First-principles data

[hybrid DFT (HSE06)] Sr4Mg4Ga3Sn (Pm) (remark: doubtful: it includes the strain energy of another functional's geometry): formation energy = -0.40 eV/atom
[TM] lanthanum iron rhodium germanide (La2FeRhGe4) (No. 38), +1.5% biaxial strain in the (010) plane: theoretical band gap = 0.00 eV
[HLE17] manganese nitride (Mn3N) (No. 182): theoretical band gap = 0.00 eV
[DFT (PBEsol)] Fe2NiPb (P4/mmm): formation energy = 0.31 eV/atom
[r²SCAN+D3(BJ)] C4H12Br4FeP (No. 216), -1% biaxial strain in the (001) plane: density = 2.362 g/cm³, mean distance to the nearest neighbour = 1.406 Å, shortest distance from C to its first shell of neighbours = 1.090 Å, longest distance from C to its first shell of neighbours = 1.090 Å, strain normal to the (001) plane = 0.618 %
[HISS] Zr3SiAs (No. 63): density of states within about 0.2 eV of the Fermi level = 0.454 states/eV per atom
[PBEsol+D3(BJ)] AuZn2Pb intermetallic (No. 123): formation energy = 0.04 eV/atom
[DFT (r2SCAN)] Na2Hg2GeSn (P-6m2): density = 7.448 g/cm³, mean distance to the nearest neighbour = 2.939 Å, lattice constant a = 4.814 Å, lattice constant c = 7.094 Å, mean distance from the Hg site to its 3 nearest neighbours = 2.779 Å
[MACE-MPA-0 (machine-learned potential)] ordered GaAs0.5Sb0.5 (No. 160), -1% biaxial strain in the (10-10) plane: volume = 26.4 Å³/atom
[PBEsol+DMFT] titanium niobium sulfide (TiNbS4) (No. 12): largest lasting moment of a d shell in the paramagnet = 0.097 μB, largest instantaneous moment of a d shell = 1.676 μB, mass enhancement of the quasiparticles = 1.131
[hybrid DFT (HSE06)] VCu2 intermetallic (No. 71): density of states within about 0.2 eV of the Fermi level = 0.258 states/eV per atom, mean Fermi velocity = 5.143 10⁵ m/s
[hybrid DFT (HSE06)] Zn4P2BrCl (No. 82): theoretical smallest direct gap = 2.969 eV